{"formula": "tetragonal UFeC2", "sg": "P4/nmm", "case": "Lu_{U} defect, 1 in 8", "xc": "DFT (PBEsol)", "substitution energy E_sub [eV]": -0.43}